| Crystal | Space group | Case | Theory | Result |
|---|---|---|---|---|
| Ru3Co2 | I4/mmm | +1.2% uniaxial strain along [001] | PBEsol+DMFT | maximum PM-phase persistent d-shell moment 0.555 μB; highest instantaneous on-site magnetic moment of the d electrons 1.588 μB; quasiparticle mass enhancement 1.663 |
| Mn2CoPt2Pd3 | Amm2 | on the lattice of Mn2CoPt2Ni3 | PBEsol+DMFT | maximum PM-phase persistent d-shell moment 3.687 μB; highest instantaneous on-site magnetic moment of the d electrons 3.830 μB |